DFT results

PbGe (F-43m) was studied in SCAN, where its DOS near E_F (about ±0.4 eV) equals 0.169 states/eV per atom.

Within HSE06, the SnGeSb2Te5 (010) surface (Cm) (6.2 Å film) is found to have a calculated minimum direct band gap of 1.181 eV.

The (110) face of Li2PdGa intermetallic (F-43m) (12.8 Å film) was studied in PBEsol, where its workfunction equals 3.8 eV.

Substitutional O on the Cl site (OCl) (site 3 of 3) in cesium rubidium chloride Cs5RbCl6 (P-3m1) (1 in 18) was studied in PBEsol, where its cell spin magnetic moment equals 1 μB.

Within PET-MAD-S 1.6 (machine-learned potential), the wurtzite aluminum nitride (10-10) surface (P6_3mc) (10.8 Å film) is found to have a surface energy of 2.4 J/m2.

AuGaGeTeSe3 (P1) was studied in PBE, where its E_form equals -0.3 eV atom⁻¹.

In the lab, undoped CdSe0.4Te0.6 (alloy) shows a band gap of 1.32 eV (minimum of gap versus composition). Within PBE, a neutral Cd-on-Te antisite defect (CdTe) (site 3 of 3) in ordered CdSe0.4Te0.6 (Cm) (30-atom cell) is found to have a calculated widest gap in the density of states around E_F of 0.462 eV and a calculated electronic gap between occupied and empty levels of 0.232 eV.

the ordered CdS0.5Se0.5 (110) surface (P4/mmm) (5.5 Å film) was studied in LDA, where its VBM depth below vacuum equals 5.4 eV.

HfTaSe4 (P2/m) was studied in PBE+D3(BJ), where its mean interlayer distance equals 6.086 angstrom.

Within r²SCAN, TiVSiGe (Pmm2) is found to have a DOS near E_F (about ±0.4 eV) of 0.601 states/eV per atom.

Within PBE, the tantalum niobium carbide Ta5NbC6 (Pmmm) is found to have an E_form of -0.6 eV atom⁻¹.

The (110) surface of MnFeB8 (P2/m) (7.5 Å film) was studied in r²SCAN (remark: doubtful: it includes the strain energy of another functional's geometry), where its surface energy equals 1.9 J/m2.

pyrochlore Lu2Zr2O7 was studied in PBE (remark: doubtful: it includes the strain energy of another functional's geometry), where its E_form equals -3.4 eV atom⁻¹.

the ordered Hf0.5Zr0.5Se2 (010) surface (P2_1/m) (7.9 Å film) was studied in r²SCAN, where its VBM depth below vacuum equals 5.5 eV.

Within PBE, the Hf2TiCN2 (001) surface (I4/mmm) (20.6 Å film) is found to have a mean nearest-neighbour distance of 2.200 angstrom, a film thickness t from the outermost nuclear positions of 18.28 angstrom and a minimum distance between any two atoms of 2.120 angstrom.

Within WC, a (111) film of MnNi3 intermetallic (about 8 Å thick) is found to have a DOS near E_F (about ±0.2 eV) of 1.133 states/eV per atom, a spin polarization ratio near the Fermi energy of -16.92 % and a maximum atom-resolved spin moment of 3.685 μB.

Within HSE06, a sheet of alpha-antimony(III) telluride (3 layers) is found to have a CBM depth below vacuum of 4.3 eV.

Ge2BiSbTe5 (Cm) was studied in revTPSS (remark: doubtful: it includes the strain energy of another functional's geometry), where its E_form equals -0.1 eV atom⁻¹.

Ta2NbMo4 intermetallic (Fmm2) was studied in optB88-vdW, where its DOS near E_F (about ±0.4 eV) equals 0.674 states/eV per atom.

Within PET-OMAD-S (machine-learned potential), ordered LiI0.75Cl0.25 (Pm-3m) is found to have a polycrystalline shear modulus in the Voigt-Reuss-Hill approximation of 15.73 GPa, a VRH Young's modulus of 39.07 GPa, a max. Γ phonon freq. (computed cell) of 243.9 cm^-1, a ν_H of 0.242, a longitudinal acoustic velocity (polycrystalline average) of 3.448 km s⁻¹ and a polycrystalline shear wave velocity of 2.011 km s⁻¹.

the tantalum niobium oxide TaNbO5 (Pm) was studied in PBEsol, where its unit-cell edge length a equals 3.841 angstrom, its cell length b equals 3.855 angstrom, its c-axis lattice parameter equals 6.771 angstrom and its β (conventional cell) equals 106.0 deg.

Within r2SCAN+D3(BJ), the (11-20) surface of CdZnSSe (R3m) (10.0 Å film) is found to have a VBM depth below vacuum of 6.0 eV.

The (110) surface of Fe5Co2Ni3 (P2/m) (6.4 Å film) was studied in PBEsol, where its magnetic moment per atom equals 1.9 μ_B/atom.

Within PET-MAD-S 1.6 (machine-learned potential), ordered SnSi1.5Ge1.5C (R3m) is found to have a bulk modulus K of 86 GPa.